Simulation summary

single O adatom on 2% biaxially tensile-strained freestanding monolayer 2H-MoS2 by DFT-HSE06 (remark: not checked against measurements) → binding energy of the free neutral atom to the sheet (positive if bound) 3.10 eV
monoclinic HfO2 (P21/c), Ni on Hf's site, charge -1, spin 1/2, about C1 symmetry, nucleus: O with 1 Ni at 2.02 Å and 3 Hf at 2.16 to 2.26 Å, 2.02 Å from the atom with the most spin by r²SCAN on HSE06 geometries (remark: the ground state is unsure; in a test radical the isotropic part was over 25% off the all-electron value) → isotropic ¹⁷O hyperfine coupling a -1.90 MHz, axial ¹⁷O hyperfine coupling b (A∥ = a + 2b) 4.63 MHz
gaseous AlMeEt, name: ethyl(methyl)aluminium by ωB97M-V//ωB97X-D3(BJ) (remark: not checked against measurements) → vertical ionization energy 6.77 eV, vertical electron affinity 0.67 eV, adiabatic electron affinity 0.98 eV, anion vertical detachment energy 1.18 eV
gaseous GeFBr, name: bromofluorogermylene by ωB97M-V//ωB97X-D3(BJ) (remark: not checked against measurements) → adiabatic ionization energy 10.36 eV, vertical electron affinity 0.96 eV, adiabatic electron affinity 1.21 eV, anion vertical detachment energy 1.41 eV
the reactant complex of the gas-phase reaction Ru(C2H5)Cp(CO) + C6H5OH → RuH(OC6H5)(C2H5)Cp(CO), singlet; second reactant: a molecular model of a phenolic hydroxyl; surface modeled: an oxidised carbon mask, or a resist by ωB97M-V//ωB97X-D3(BJ) (remark: not checked against measurements) → enthalpy at 298 K relative to the separated reactants -33.6 kJ/mol
amorphous SiO2 with 4.1 OH per nm², full inhibitor layer of pyridine (bound by pyridine → pyridine*), 1.45 nm² cell, 2.1 molecules per nm² by transition-state theory on rev-vdW-DF2//r²SCAN+rVV10 (remark: r2SCAN+rVV10 missed its lab check on layers' densities and losses; one more molecule would fit; one patch of a glass that a learned potential made; the slab has a lower form; this layer may not form) → log10 of the rate constant of molecular desorption in s⁻¹ (150 °C) 8.8, log10 of the rate constant of molecular desorption in s⁻¹ (250 °C) 10.3, log10 of the rate constant of molecular desorption in s⁻¹ (350 °C) 11.3, log10 of the rate constant of molecular desorption in s⁻¹ (450 °C) 12.1
an isolated pair of neutral Ne and Sc atoms, lowest electronic state found, relative to the separate atoms by scalar-relativistic Hartree-Fock (remark: not checked against measurements) → interaction energy (2.6 Å apart) 0.365 eV, interaction energy (2.8 Å apart) 0.268 eV, interaction energy (3 Å apart) 0.194 eV, interaction energy (3.25 Å apart) 0.126 eV
gaseous CrOF, name: fluorooxochromium by ωB97M-V//ωB97X-D3(BJ) (remark: spin-contaminated) → change in the cation's energy on relaxing from the neutral's geometry -0.24 eV
HI adsorbed on the clean NiSi(010) surface, indexed in the Pnma setting with b shortest, coverage 0.89 per nm², intact by rev-vdW-DF2 (remark: not checked against measurements; the thin slab distorts; at best metastable, as a reacted form is lower in r2SCAN+rVV10) → adsorption energy (negative if bound) -0.53 eV
gaseous TiMe4, name: tetramethyltitanium by binary-encounter-Bethe (BEB) theory on Hartree-Fock orbitals with an ωB97M-V threshold (remark: not checked against measurements; Hartree-Fock's electronic state may differ from DFT's) → electron-impact ionization rate coefficient (Maxwellian electrons, kT = 2 eV) 4.9e-16 m³/s, electron-impact ionization rate coefficient (Maxwellian electrons, kT = 3 eV) 3.8e-15 m³/s, electron-impact ionization rate coefficient (Maxwellian electrons, kT = 5 eV) 2.4e-14 m³/s, electron-impact ionization rate coefficient (Maxwellian electrons, kT = 10 eV) 1.2e-13 m³/s
InGaZnO4 (amorphous, quench rate = 3 K/ps), H atom (of a hydroxyl; nearest O at 0.972 and 2.03 Å; its O has Zn at 1.97 Å (which has 4 O), Zn at 1.99 Å (5 O)) at interstitial H (charge +1; as a hydroxyl; nearest metals Zn at 2.4 Å, Zn at 2.5 Å, In at 2.7 Å, Ga at 2.7 Å and Zn at 2.8 Å) by HSE06 on r²SCAN geometries (remark: such values missed their lab check, which had only other elements; a learned potential made the glass; includes a lasting rearrangement of the glass) → quadrupole coupling C_Q of ²H 0.275 MHz, field-gradient asymmetry η 0.08
HCO on the Mo/Si-terminated (110) surface of tetragonal MoSi2 by rev-vdW-DF2 → net Bader charge on the adsorbate -1.62 e, work function change on adsorption (one adsorbate per 1.25 nm²) -0.05 eV, highest harmonic wavenumber of the adsorbate 3024 cm-1
In-Ga-Zn oxide (amorphous, 5:1:6 metal atomic ratio), In atom (with a share of the trapped electrons; neighbours O at 2.15, 2.21, 2.24 and 2.26 Å; nearest metal Zn at 2.72 Å; 4.64 Å from the defect) at an O vacancy holding one H (charge -1; as H on metal; the missing O was bonded to 1 In, 1 Ga and 2 Zn; nearest metals Zn at 1.9 Å, Ga at 1.9 Å, In at 2.2 Å, Zn at 2.3 Å and Zn at 3.4 Å) by LAK on r²SCAN geometries (remark: such values missed their lab check, which had only other elements; a learned potential made the glass; it may ionize in a larger cell; metals trap two of the electrons, and in HSE06 such forms are almost never as stable as charge +1) → quadrupole coupling C_Q of ¹¹⁵In -128 MHz, field-gradient asymmetry η 0.73
beta-Si3N4, vacancy–phosphorus defect pair (VN–PSi), charge -1, spin 1/2, on the N site with 3 Si at a mean 1.74 Å, about C1 symmetry, nucleus: Si with 4 N at 1.73 to 1.74 Å, 3.14 Å from the atom with the most spin by r²SCAN on HSE06 geometries (remark: this charge is never the stable one; the isotropic part lacks core polarization) → isotropic ²⁹Si hyperfine coupling a -38.3 MHz, axial ²⁹Si hyperfine coupling b (A∥ = a + 2b) -1.99 MHz
rutile TiO2, cobalt interstitial (Co_i) by DD-RSH-CAM (remark: a lower state may be missing; this method missed its lab check on levels) → emission width at 300 K (electron capture at charge +3) 0.72 eV
gaseous MoOBr2, name: dibromooxomolybdenum by ωB97X-D3(BJ) → Hirshfeld charge on the Mo atom 0.67 e, Hirshfeld charge on the O atom -0.28 e, Hirshfeld charge on each Br atom -0.20 e, Hirshfeld spin population on the Mo atom 1.85, Hirshfeld spin population on the O atom -0.06, Hirshfeld spin population on each Br atom 0.10
amorphous In-Ga-Zn oxide (In:Ga:Zn = 2:1:1), Zn atom (bonded to 4 O at 1.88 to 2.24 Å), defect-free, quenched sample 6 by HSE06 on r²SCAN geometries (remark: such values missed their lab check; a learned potential made the glass) → quadrupole coupling C_Q of ⁶⁷Zn 36.5 MHz
Pca2₁ Hf0.5Zr0.5O2, (111) film at +2% biaxial strain, one quasi-random Hf16Zr16O64 cell, single domain, axis 1 the long one and 3 along the polarization as counted from fluorite by DFT-PBEsol (remark: not checked against measurements) → piezoelectric constant d33,f of a clamped film (along its normal) -1.10 pm/V
GaN (P63mc), Cr substituting for Ga at a c-type threading screw dislocation (TSD), Burgers vector [0001], line along [0001], lowest core structure found, one defect per 10.4 Å of line by DFT-r2SCAN (remark: an electronic state is unsure) → distance from Cr to its nearest atom (in the bulk, charge +1) 1.88 Å, Löwdin charge of Cr (in the bulk, charge +1) 1.35 e, Hirshfeld moment of Cr (in the bulk, charge +1) 1.85 μB
free-standing ZrO2 slab (parent phase: tetragonal P42/nmc, orientation: (101), cation layers: 3), indexed on a 3.6 × 3.6 × 5.2 Å cell, in-plane lattice relaxed, with areas as cut, bare by r²SCAN on r²SCAN+rVV10 geometries (remark: not checked against measurements) → energy of the crystal that it was cut from relative to the bulk monoclinic (P21/c) phase 79.8 meV per cation
In-Ga-Zn oxide (amorphous, 3:1:2 metal atomic ratio), O atom (neighbours Ga at 1.81 Å (which has 5 O), Zn at 2.01 Å (4 O), In at 2.09 Å (6 O), In at 2.48 Å (6 O)), defect-free, quenched sample 2, 1 eV broadening, energy scale calibrated to ZnO's measured peak by r²SCAN with half a core hole (remark: not checked against measurements; a learned potential made the glass) → peak cross-section of the O K-edge absorption (1st of 4 peaks) 0.98 Mb, peak cross-section of the O K-edge absorption (2nd of 4 peaks) 1.05 Mb, peak cross-section of the O K-edge absorption (3rd of 4 peaks) 0.74 Mb, peak cross-section of the O K-edge absorption (4th of 4 peaks) 0.56 Mb
vacant O site with hydrogen introduced, located close to where amorphous Al2O3 meets the (001) face of bixbyite In2O3, 0.1 Å into the amorphous Al2O3 from interface 1 by TASK (remark: one site in one model; the passivant doesn't stay bonded at the defect; the same calculation in HSE06 missed its lab check) → transition level above valence band of bixbyite In2O3 (+3/+1) 1.97 eV
Co(0001) with 1.2×10¹⁴ Br/cm² on its terrace, etch step *CoBr + *Br → CoBr2(g) (the Co is an adatom, and takes Br from the terrace), 0.84 nm² cell by rev-vdW-DF2//r²SCAN+rVV10 (remark: not checked against measurements; a higher saddle may lie on the way; the open-shell product is less sure; the saddle may be that of another motion) → overall barrier (largest rise from any state to a later one, desorption included) 3.39 eV
NbAu2 (P6/mmm), r2SCAN structure by r²SCAN + spin-orbit coupling + Boltzmann transport with a constant mean free path (remark: the same calculation in r2SCAN missed its lab check; the lattice has imaginary phonons at 295 K in one or more functionals; a component's sign depends on the scattering that is assumed; so anisotropic that a polycrystal's value can lie far from the mean) → ordinary weak-field Hall coefficient at 295 K (negative if electron-like) (field along a) -0.594 ×10⁻¹⁰ m³/C, ordinary weak-field Hall coefficient at 295 K (negative if electron-like) (field along c) 10.5 ×10⁻¹⁰ m³/C, ordinary weak-field Hall coefficient at 295 K (negative if electron-like) (averaged over directions) 3.10 ×10⁻¹⁰ m³/C